Calculated properties

According to r2SCAN, a substitutional Sb impurity at the S site in S3SeZn4 (P-43m, no. 215) (an ordered alloy) (remark: the spin is unsure; this charge state isn't settled) has a local moment on the Sb atom (charge +2, in its PAW sphere) of 0.27 μB and a local moment on the Sb atom (charge +1, in its PAW sphere) of 0.51 μB.